Computed values

PW6B95-D3(BJ)//ωB97X-D3(BJ) gives the reaction of W(CH₃)₆ with HCOOH to form W(HCOO)(CH₃)₅ and CH₄ in the gas phase (remark: the same calculation in ωB97M-V missed its lab check on transition metals' reaction enthalpies) an enthalpy of reaction at 298 K of -155.2 kJ mol⁻¹.

HSE06 ΔSCF on r2SCAN+rVV10 geometries gives an O atom (in a molecule with no bond to the surface; bonded to C and Si; accepting an H bond from O; one of 3 alike) of intact adsorbed Si(nPr)(OMe)3 on (101) face of alpha-cristobalite SiO₂ carrying 4.9 hydroxyls per square nanometre as single silanols (θ = 0.61 nm⁻²) (remark: not checked against measurements) a core-level O 1s binding-energy shift (relative to O bonded to C and Si in gaseous Si(nPr)(OMe)3) of 0.76 eV.

r2SCAN+rVV10 on rescaled rev-vdW-DF2 geometries predicts that ferromagnetic Co(0001) with one Co atom at a depth of 4.0 Å replaced by Sc (remark: the same calculation in rev-vdW-DF2 missed its lab check on pure metals) has a Sc-on-Co substitutional formation energy E_form with chemical potentials from the elemental solids (Co ferromagnetic) of 0.55 eV.

r²SCAN predicts that polar o-HfO₂ with 12.5% of the cations replaced by Gd and 3.12% of the O sites left vacant as compensation ((001) layer under equibiaxial strain of -2%, one Hf₂₈Gd₄O₆₂ special quasi-random cell, domain-wall-free polarization reversal through the tetragonal phase) (remark: not checked against measurements) has a ferroelectric switching energy barrier of 50.0 meV per formula unit, a ΔE between final and initial polarization states, E_final − E_initial, with dopants kept on their original sites of 44.0 meV per formula unit and a ferroelectric polarization Ps along c, half of the total reversal 2P_s of 40.3 μC/cm2.

r2SCAN on r2SCAN+rVV10 geometries predicts that a surface Ir atom (bonded to 9 Ir, and to C of the adsorbate; 0.1 Å above the adsorbate-free surface's top heavy atom) beside the adsorbed product of the step Ru(EtCp)2 → Ru(EtCp)* + EtCp* on uncovered (111) face of iridium (θ = 0.98 nm⁻²) (remark: the product may have lower forms) has a net Bader charge of the iridium atom in the ground state of 0.06 e and a Bader charge of Ir with the core hole (hole charge included) of -0.11 e.

PBEsol ΔSCF on r2SCAN+rVV10 geometries gives an N atom (in H3N2; bonded to H and N, and to Ga of the surface) of the adsorbed product of the step N2H4 → NHNH2* + H* (N2H4 dissociates at a bond to H) on clean GaAs(110) (θ = 0.74 nm⁻²) (remark: not checked against measurements; the product may have lower forms) a BE(N 1s) − BE(N 1s, N bonded to 2 H and N in N₂H₄ gas) of -2.65 eV.

r2SCAN on HSE06 geometries gives B(Al)–Zr(Al) in wurtzite aluminum nitride (charge -1, spin 1, about Cs symmetry, nucleus: Zr with 5 N at 2.13 to 2.60 Å, part of the defect and with the most spin) (remark: not checked against measurements; sensitive to the k-mesh) an e²qQ/h (⁹¹Zr) of 23.8 MHz.

r2SCAN molecular dynamics predicts that the recoil ejection of MoF6S2 from the surface of one-layer MoS₂ bearing 5.7 added F atoms per nm² (MoF₆S₂ recoiling as a unit along the outward normal, bound to the surface by 1 Mo–S bond, its Mo initially 2.59 Å below the uppermost atom, 1.40 nm² supercell at 0 K) (remark: not checked against measurements) has an estimated final outward KE of escaped MoF₆S₂ following a recoil of 0.5506 eV of 0.00 eV and an estimated final outward KE of escaped MoF₆S₂ following a recoil of 0.8538 eV of 0.29 eV.

r²SCAN predicts that Hf(Al)–Oᵢ in corundum (aluminium oxide) (ground-state configuration in each charge state) (remark: the supercell may bias an open shell's anisotropy; not checked against measurements) has a lowest eigenvalue of the elastic dipole tensor in charge state +2, with the Fermi level at the VBM (positive for lattice expansion) of 25.1 eV, a P2 (principal elastic dipole components ordered P1 ≤ P2 ≤ P3, positive = expansive), q = +2, EF = E_VBM of 26.2 eV and a highest principal component of the elastic dipole tensor, P_max (charge state +2, Fermi level at the valence band maximum, positive for expansion of the host) of 44.0 eV.

PBEsol ΔSCF on r2SCAN+rVV10 geometries predicts that a C atom (bonded to 3 H and C) of intact adsorbed EtOH on amorphous Si₃N₄ slab with 4.3 F/nm² and 4.3 NH/nm² on its surface (θ = 0.86 nm⁻²) (remark: not checked against measurements; one small patch, and a learned potential made the glass; the surface is metastable, as it has a lower form) has a C 1s CLS vs. C bonded to 3 H and C in gas-phase ethanol of -0.05 eV.

HSE gives B≡Si3 in place of •Si≡Si3 near the (001) Si/HfSiO₄ interface (0.6 Å from the bottom HfSiO₄/Si(001) interface (interface 2), on the Si side) (remark: one site in one model) a M_tot (spin) for charge state -1 of 1 μB, a nearest-neighbour distance of the B atom (B–Si), q = -1 of 2.001 Å, an atomic charge of B in the intrinsic atomic orbital basis, charge state -1 of -0.74 e and a peak single-atom spin from Hirshfeld population analysis, on B, in the -1 charge state of 0.41 μB.

rev-vdW-DF2 gives atomic H adsorbed on Al/Ir-terminated IrAl(110) precovered with 15.6 Al per nm² (1.02 nm² cell) a net charge of the adsorbed species by Bader analysis of -0.85 e, an adsorption-induced work function shift Δφ of -0.05 eV and a highest harmonic wavenumber of the adsorbate of 1440 cm-1.

RPBE//rev-vdW-DF2 predicts that the reaction Mo(cyclo[CCHCHCHCH])* → Mo* + cyclo[CCHCHCHCH]* on Si-terminated hexagonal MoSi2(10-11) (remark: DFT didn't follow the whole path) has an ETS − EIS, with the adsorbed reactant as initial state of 1.94 eV.

GGA-PBEsol predicts that Nb_2 on Ru(0001) with 1 ML of H in fcc hollows (lowest total energy among the structures sampled, no cluster-surface reaction) (remark: the same calculation in r2SCAN+rVV10 missed its lab check; rests on an intact structure that is metastable against reacting with the surface) has a binding energy per atom relative to isolated adatoms (positive = bound) of -0.21 eV, an energy required to detach a single atom from the cluster onto the bare surface as an isolated adatom of -0.41 eV and an energy per atom relative to the bulk metal of 1.81 eV.

r²SCAN predicts that I at a vacancy trap on the Rh sublattice of RhSi (rhodium silicide) (Pnma) (I coordinated by 5 Rh and 5 Si, one Si displaced from its lattice site onto the Rh sublattice) has a smallest ħω of the three localized I modes in a rigid host lattice of 19 meV, a second-lowest of the three local vibrational mode energies of I (host atoms fixed) of 21 meV and a highest of the three localised-mode energies of iodine (frozen host) of 23 meV.

DD-PBE0 on HSE06 geometries predicts that Mn(Ga)–Fᵢ in wurtzite gallium(III) nitride (charge +2, spin 1/2, about Cs symmetry, nucleus: Ga with 4 N at 1.93 to 1.99 Å, 3.19 Å from the atom with the most spin, mean of 2 alike) (remark: may be spin-contaminated; the isotropic part lacks core polarization) has a gallium-69 contact hyperfine constant of 47.3 MHz and an axial hyperfine coupling constant b of ⁶⁹Ga (with A∥ = a + 2b) of 4.00 MHz.